Simulation summary

1. Sn4SiGe3 (Cm): SCAN (remark: doubtful: it includes the strain energy of another functional's geometry) formation energy 0.09 eV/atom
2. NbVO5 (Pmn21), biaxially strained by +0.8% in the (001) plane: r2SCAN (remark: without LO-TO splitting) highest Γ-point phonon frequency 997 cm^-1
3. MgTi2Au3 (P4/mmm): mBEEF electronic density of states near the Fermi level (within about 0.2 eV) 0.646 states/eV per atom, spin polarization near E_F 16.28 %, largest on-site spin moment 0.892 μ_B
4. Sr4AsP11 (P1): HSE06 theoretical energy band gap 2.07 eV
5. La2Cu3Ge (Pmm2), lattice parameters set to La2Zn3Ge values: r2SCAN mean nearest-neighbor separation 2.767 Å, mean Cu-site bond distance (CN = 3) 2.533 Å
6. Al2O3 (R3m): HSE06 theoretical lowest direct bandgap 6.060 eV; vs measured: Al2O3 (α, R-3c): band gap = 8.7 eV (single crystal)
7. MgHgBeS3 (Imm2), -4.5% biaxial strain in the (001) plane, other dimensions held: HSEsol+SOC (remark: without LO-TO splitting) highest Γ-point phonon frequency 605 cm^-1
8. Pb2CdSnSe4 (R3m), uniaxial [0001] strain of +1.6%: SCAN+rVV10 theoretical lowest direct bandgap 0.580 eV